First-principles data

Te in No. 148, H interstitial (H_{i}) | HSE06 hybrid DFT | (1-/1+) level relative to the valence band maximum: 0.56 eV | (1-/1+) level's depth below the conduction band minimum: 0.33 eV